Compound, Space group, Case, Method, Result
rhombohedral ordered In0.2Ga0.8P, R3m, +1% axial strain in the [0001] direction, GGA-PBEsol, strain energy per atom 0.974 meV/atom; longitudinal stress in uniaxial tension (+) or compression (−) 1.478 GPa
tetragonal WZnAl2, I-4m2, -2% biaxial strain parallel to (001), HSE, strain energy per atom 14.76 meV/atom; direction-averaged in-plane stress σip (positive for tension) -8.452 GPa
orthorhombic ScGe2, Cmcm, -1% biaxial strain parallel to (001), PET-OMat-S (machine-learned potential), strain energy per atom 1.794 meV/atom; direction-averaged in-plane stress σip (positive for tension) -1.495 GPa
orthorhombic BaSi2, -, "uniaxial ε_[001] = +1.5%, ε⊥ = 0", GGA-PBEsol, strain energy per atom 1.214 meV/atom; longitudinal stress in uniaxial tension (+) or compression (−) 0.920 GPa
hexagonal Sb2Te, P-3m1, "+3% biaxial strain in the (0001) plane, other dimensions held", HSE06+D3(BJ), strain energy per atom 20.00 meV/atom; direction-averaged in-plane stress σip (positive for tension) 3.428 GPa
orthorhombic CsRb3TeHI, Imm2, shear strain of +4.5% between the [100] and [010] directions, GGA-PBEsol, strain energy per atom 1.598 meV/atom; shear stress τ 0.278 GPa
half-Heusler TiPtGe, -, "under biaxial strain of +1.6% in the (001) plane, other dimensions fixed", PET-OMat-S (machine-learned potential), strain energy per atom 8.986 meV/atom; direction-averaged in-plane stress σip (positive for tension) 4.690 GPa
orthorhombic CaAg2GeS4, I222, -0.75% axial strain in the [100] direction, r²SCAN+D3(BJ), strain energy per atom 0.223 meV/atom; longitudinal stress in uniaxial tension (+) or compression (−) -0.448 GPa